DFT results

SrLa2 (10-10) surface (P-3m1, No. 164), film thickness 9.8 Å by DFT (r2SCAN) => work function 2.80 eV
InAl3N4 (Pm, No. 6), neutral N vacancy (V_{N}) (site 3 of 8), 32-atom simulation cell by r2SCAN+D3(BJ) => net spin moment of the cell 1 μB, largest spin moment on one atom 0.088 μB
ZrRhAl5 (P4/mmm) by DFT (r2SCAN) => density of states within about 0.4 eV of the Fermi level 0.287 states/eV per atom
Zr2ZnAl (010) surface (Amm2, No. 38), film thickness 6.7 Å by HSE12s => density of states within about 0.2 eV of the Fermi level 0.695 states/eV per atom
Ca2PtAu (010) surface (P2_1/m, No. 11), film thickness 6.6 Å by DFT (r2SCAN) => work function 3.19 eV
Ti4VGe3 (101) surface (I4/mcm, No. 140), film thickness 6.6 Å by hybrid DFT (HSE06) => work function 3.79 eV
Co4Ru3Ni (P-4m2, No. 115) by SOGGA => net magnetic moment 0.49 μB/atom
Cu2B2S3Se (C2, No. 5), As incorporated on the S sublattice (As_{S}) (site 2 of 2), 1-in-12 replacement by r2SCAN+rVV10 => substitution energy 1.74 eV